Computed values

tetragonal Pd₉V₂Zn (space group P4/mmm) by DFT-r2SCAN => plasma frequency ω_p 3.36 eV, rms band velocity at the Fermi level 2.74 ×10⁵ m/s, ρ_0λ product 13.2 ×10⁻¹⁶ Ω m², smallest principal plasma frequency 1.88 eV, ħω_p (max) 3.90 eV, product of bulk resistivity and mean free path (ρ_0λ) along the optimal axis 10.2 ×10⁻¹⁶ Ω m²
Cr(SO4)2 (space group C2/m) by r²SCAN+U+rVV10 => plasma frequency ω_p 0.95 eV, rms band velocity at the Fermi level 1.55 ×10⁵ m/s, ρ_0λ product 96.3 ×10⁻¹⁶ Ω m², smallest principal plasma frequency 0.26 eV, ħω_p (max) 1.60 eV, product of bulk resistivity and mean free path (ρ_0λ) along the optimal axis 36.6 ×10⁻¹⁶ Ω m²
orthorhombic Ga₅Rh₃Sr₂ (space group Ibam) by DFT-r2SCAN => plasma frequency ω_p 2.88 eV, rms band velocity at the Fermi level 3.48 ×10⁵ m/s, ρ_0λ product 22.1 ×10⁻¹⁶ Ω m², smallest principal plasma frequency 2.70 eV, ħω_p (max) 3.01 eV, product of bulk resistivity and mean free path (ρ_0λ) along the optimal axis 20.1 ×10⁻¹⁶ Ω m²
trigonal BiInO₆Ru (space group P3̄1c) by DFT-r2SCAN => plasma frequency ω_p 1.37 eV, rms band velocity at the Fermi level 2.36 ×10⁵ m/s, ρ_0λ product 81.9 ×10⁻¹⁶ Ω m², smallest principal plasma frequency 1.27 eV, ħω_p (max) 1.41 eV, product of bulk resistivity and mean free path (ρ_0λ) along the optimal axis 79.1 ×10⁻¹⁶ Ω m²
orthorhombic SbSnTi (space group Fddd) by DFT-r2SCAN => plasma frequency ω_p 3.26 eV, rms band velocity at the Fermi level 4.21 ×10⁵ m/s, ρ_0λ product 21.6 ×10⁻¹⁶ Ω m², smallest principal plasma frequency 2.77 eV, ħω_p (max) 3.48 eV, product of bulk resistivity and mean free path (ρ_0λ) along the optimal axis 18.5 ×10⁻¹⁶ Ω m²
monoclinic Ge₃PdY (space group P2/m) by DFT-r2SCAN => plasma frequency ω_p 3.90 eV, rms band velocity at the Fermi level 6.60 ×10⁵ m/s, ρ_0λ product 23.0 ×10⁻¹⁶ Ω m², smallest principal plasma frequency 2.27 eV, ħω_p (max) 4.71 eV, product of bulk resistivity and mean free path (ρ_0λ) along the optimal axis 16.5 ×10⁻¹⁶ Ω m²
tetragonal AgGd₃Rh₂ (space group P4/mmm) by DFT-r2SCAN => plasma frequency ω_p 4.60 eV, rms band velocity at the Fermi level 5.44 ×10⁵ m/s, ρ_0λ product 13.5 ×10⁻¹⁶ Ω m², smallest principal plasma frequency 4.06 eV, ħω_p (max) 4.86 eV, product of bulk resistivity and mean free path (ρ_0λ) along the optimal axis 11.9 ×10⁻¹⁶ Ω m²
trigonal Bi₂InO₆ (space group P321) by DFT-r2SCAN => plasma frequency ω_p 2.34 eV, rms band velocity at the Fermi level 3.88 ×10⁵ m/s, ρ_0λ product 37.2 ×10⁻¹⁶ Ω m², smallest principal plasma frequency 1.98 eV, ħω_p (max) 2.93 eV, product of bulk resistivity and mean free path (ρ_0λ) along the optimal axis 22.9 ×10⁻¹⁶ Ω m²
tetragonal Pd₃SiY (space group P4mm) by DFT-r2SCAN => plasma frequency ω_p 5.06 eV, rms band velocity at the Fermi level 5.74 ×10⁵ m/s, ρ_0λ product 12.3 ×10⁻¹⁶ Ω m², smallest principal plasma frequency 4.67 eV, ħω_p (max) 5.76 eV, product of bulk resistivity and mean free path (ρ_0λ) along the optimal axis 10.4 ×10⁻¹⁶ Ω m²
rhombohedral Fe₂Mn₃ (space group R3̄m) by DFT-r2SCAN => plasma frequency ω_p 3.75 eV, rms band velocity at the Fermi level 3.16 ×10⁵ m/s, ρ_0λ product 12.3 ×10⁻¹⁶ Ω m², smallest principal plasma frequency 2.09 eV, ħω_p (max) 4.34 eV, product of bulk resistivity and mean free path (ρ_0λ) along the optimal axis 9.22 ×10⁻¹⁶ Ω m²
orthorhombic Ge₂Y₃Zn₉ (space group Immm) by DFT-r2SCAN => plasma frequency ω_p 3.83 eV, rms band velocity at the Fermi level 5.85 ×10⁵ m/s, ρ_0λ product 20.8 ×10⁻¹⁶ Ω m², smallest principal plasma frequency 3.30 eV, ħω_p (max) 4.58 eV, product of bulk resistivity and mean free path (ρ_0λ) along the optimal axis 15.1 ×10⁻¹⁶ Ω m²
orthorhombic Au₄Ba₃ (space group Cmcm) by DFT-r2SCAN => plasma frequency ω_p 2.85 eV, rms band velocity at the Fermi level 3.93 ×10⁵ m/s, ρ_0λ product 25.9 ×10⁻¹⁶ Ω m², smallest principal plasma frequency 2.76 eV, ħω_p (max) 3.01 eV, product of bulk resistivity and mean free path (ρ_0λ) along the optimal axis 22.4 ×10⁻¹⁶ Ω m²